Crystal  Symmetry  Case  Functional  Remark  Result
moly disilicide  I4/mmm  nitrogen displaced off-center from the molybdenum lattice site  RPBE + defect scattering theory  not checked against measurements; only the initial slope, as a whole at.% may add far less  direction-averaged residual resistivity per atomic percent in the dilute limit 123 μΩ cm per at.%
cobalt disilicide  Fm3̄m  substitutional Cr on the Si site  r2SCAN + defect scattering theory  not checked against measurements  Δρ0/c in the dilute limit 13.8 μΩ cm per at.%
copper dialuminide  I4/mcm  boron displaced off-center from the aluminum lattice site  RPBE + defect scattering theory  not checked against measurements  direction-averaged residual resistivity per atomic percent in the dilute limit 6.01 μΩ cm per at.%
Ir  Fm-3m  Sn on Ir's site  r2SCAN + defect scattering theory  -  Δρ0/c in the dilute limit 4.12 μΩ cm per at.%